DFT (r2SCAN) predicts that Fe₅Al₃B₂ in P4/mbm (remark: doubtful) has an elastic stiffness coefficient c44 of 127.9 GPa and a largest atomic spin magnetic moment of 1.742 Bohr magnetons. PET-OMat-S (machine-learned potential) predicts that SrCuMnGe₂ in I4̄m2 has an elastic stiffness coefficient c44 of 51.04 GPa, a Hill-averaged Poisson ratio of 0.225, a polycrystalline longitudinal elastic wave velocity vl of 4.489 km/s, an aggregate shear-wave velocity VS of 2.675 km/s and a ΘD (elastic) of 327.9 K. DFT (r2SCAN) gives TiAu₄ in I4/m an elastic stiffness coefficient c44 of 70.77 GPa, a Hill-averaged Poisson ratio of 0.383, a polycrystalline longitudinal elastic wave velocity vl of 3.651 km/s, an aggregate shear-wave velocity VS of 1.591 km/s and a ΘD (elastic) of 208.2 K. PET-OMat-S (machine-learned potential) gives Ba₂Pt₆GaAs in R3̄m an elastic stiffness coefficient c44 of 17.25 GPa, a Hill-averaged Poisson ratio of 0.381, a polycrystalline longitudinal elastic wave velocity vl of 3.345 km/s, an aggregate shear-wave velocity VS of 1.468 km/s and a ΘD (elastic) of 174.8 K. Stillinger-Weber (force field) gives Cd4ZnTe5 in I-4 an elastic stiffness coefficient c44 of 23.66 GPa, a Hill-averaged Poisson ratio of 0.303, a polycrystalline longitudinal elastic wave velocity vl of 3.503 km/s, an aggregate shear-wave velocity VS of 1.861 km/s and a ΘD (elastic) of 193.4 K. PET-OMat-S (machine-learned potential) predicts that AuGa5Te8 in P-42m has an elastic stiffness coefficient c44 of 18.83 GPa and a Hill-averaged Poisson ratio of 0.263. PET-OMat-S (machine-learned potential) predicts that ScCoBN in P4/nmm has an elastic stiffness coefficient c44 of 119.7 GPa, a Hill-averaged Poisson ratio of 0.269, a polycrystalline longitudinal elastic wave velocity vl of 8.248 km/s, an aggregate shear-wave velocity VS of 4.639 km/s and a ΘD (elastic) of 711.2 K. Stillinger-Weber (force field) gives CdHg₂Zn₂Se₅ in R3m an elastic stiffness coefficient c44 of 19.51 GPa, a Hill-averaged Poisson ratio of 0.316, a polycrystalline longitudinal elastic wave velocity vl of 3.672 km/s, an aggregate shear-wave velocity VS of 1.904 km/s and a ΘD (elastic) of 214.9 K. MACE-MPA-0+D3(BJ) (machine-learned potential) predicts that ScBiSe₃ in R3m has an elastic stiffness coefficient c44 of 17.33 GPa and a Hill-averaged Poisson ratio of 0.283. PET-MAD-S 1.6 (machine-learned potential) gives YAu₄Zn₃ in R3̄m an elastic stiffness coefficient c44 of 20.91 GPa, a Hill-averaged Poisson ratio of 0.391, a polycrystalline longitudinal elastic wave velocity vl of 3.214 km/s, an aggregate shear-wave velocity VS of 1.359 km/s and a ΘD (elastic) of 174.8 K. SevenNet-0 (machine-learned potential) predicts that Ni5Ga2Sb in I4/mmm has an elastic stiffness coefficient c44 of 45.83 GPa, a Hill-averaged Poisson ratio of 0.396, a polycrystalline longitudinal elastic wave velocity vl of 4.846 km/s, an aggregate shear-wave velocity VS of 2.012 km/s and a ΘD (elastic) of 290.1 K. MACE-MPA-0 (machine-learned potential) predicts that Cd₄SnS₅ in I4/mmm has an elastic stiffness coefficient c44 of 23.96 GPa, a Hill-averaged Poisson ratio of 0.318, a polycrystalline longitudinal elastic wave velocity vl of 4.219 km/s, an aggregate shear-wave velocity VS of 2.178 km/s and a ΘD (elastic) of 260.6 K. PET-OMat-S (machine-learned potential) predicts that CoPdSi in P4/nmm has an elastic stiffness coefficient c44 of 56.93 GPa, a Hill-averaged Poisson ratio of 0.347, a polycrystalline longitudinal elastic wave velocity vl of 5.575 km/s, an aggregate shear-wave velocity VS of 2.696 km/s and a ΘD (elastic) of 384.9 K. MACE-MPA-0 (machine-learned potential) predicts that PdCuZnAl in P4mm has an elastic stiffness coefficient c44 of 74.58 GPa and a Hill-averaged Poisson ratio of 0.357. PET-OMAD-S (machine-learned potential) gives NaSrBi in P6̄2m an elastic stiffness coefficient c44 of 22.99 GPa, a Hill-averaged Poisson ratio of 0.210, a polycrystalline longitudinal elastic wave velocity vl of 3.080 km/s, an aggregate shear-wave velocity VS of 1.866 km/s and a ΘD (elastic) of 192.3 K. DFT (PBEsol) gives CuIn₂AsTe₂ in F222 (remark: doubtful: it relaxed to a cell whose proportions differ from the given one's by over 8%) an elastic stiffness coefficient c44 of 30.07 GPa, a Hill-averaged Poisson ratio of 0.317, a polycrystalline longitudinal elastic wave velocity vl of 3.738 km/s, an aggregate shear-wave velocity VS of 1.936 km/s and a ΘD (elastic) of 209.5 K. MACE-MPA-0 (machine-learned potential) predicts that Ga₂SiS in I4̄2d has an elastic stiffness coefficient c44 of 31.02 GPa, a Hill-averaged Poisson ratio of 0.311, a polycrystalline longitudinal elastic wave velocity vl of 5.122 km/s, an aggregate shear-wave velocity VS of 2.682 km/s and a ΘD (elastic) of 319.3 K. PET-OMat-S (machine-learned potential) predicts that Nb₇C₃N₄ in P6̄m2 has an elastic stiffness coefficient c44 of 152.3 GPa and a Hill-averaged Poisson ratio of 0.247. MACE-MPA-0 (machine-learned potential) predicts that FeCo₃Ni₃ in R3m has an elastic stiffness coefficient c44 of 79.00 GPa, a Hill-averaged Poisson ratio of 0.295, a polycrystalline longitudinal elastic wave velocity vl of 5.997 km/s, an aggregate shear-wave velocity VS of 3.233 km/s and a ΘD (elastic) of 481.5 K. EAM (force field) gives TiTa8 in I4/mmm an elastic stiffness coefficient c44 of 82.88 GPa, a Hill-averaged Poisson ratio of 0.340, a polycrystalline longitudinal elastic wave velocity vl of 4.156 km/s, an aggregate shear-wave velocity VS of 2.049 km/s and a ΘD (elastic) of 261.4 K. MACE-MPA-0 (machine-learned potential) predicts that TiPd₄Ni₃Ge₄ in P4̄2m has an elastic stiffness coefficient c44 of 19.79 GPa, a Hill-averaged Poisson ratio of 0.429, a polycrystalline longitudinal elastic wave velocity vl of 4.229 km/s, an aggregate shear-wave velocity VS of 1.495 km/s and a ΘD (elastic) of 207.2 K. EAM (force field) predicts that PtAgCu₂ in I4/mmm (remark: doubtful: it relaxed to a cell whose proportions differ from the given one's by over 8%) has an elastic stiffness coefficient c44 of 78.06 GPa, a Hill-averaged Poisson ratio of 0.357, a polycrystalline longitudinal elastic wave velocity vl of 3.911 km/s, an aggregate shear-wave velocity VS of 1.843 km/s and a ΘD (elastic) of 259.2 K. SevenNet-l3i5 (machine-learned potential) predicts that Mg₂Sc₂Pd in I4/mmm has an elastic stiffness coefficient c44 of 17.45 GPa, a Hill-averaged Poisson ratio of 0.373, a polycrystalline longitudinal elastic wave velocity vl of 4.244 km/s, an aggregate shear-wave velocity VS of 1.908 km/s and a ΘD (elastic) of 229.9 K. DFT (PBEsol) gives yttrium oxide in R3̄c an elastic stiffness coefficient c44 of 65.60 GPa, a Hill-averaged Poisson ratio of 0.308, a polycrystalline longitudinal elastic wave velocity vl of 6.663 km/s, an aggregate shear-wave velocity VS of 3.509 km/s and a ΘD (elastic) of 481.5 K. Experiment gives Y2O3 (Ia-3) a Poisson's ratio of 0.295 (293 K). Experiment gives Y2O3 (bixbyite, Ia-3) a Debye temperature of 460 K. Experiment gives Y2O3 (cubic, Ia-3) a longitudinal speed of sound of 6.66 km/s (polycrystal, 298 K, resonance) and a transverse speed of sound of 3.609 km/s (polycrystal, 298 K, resonance).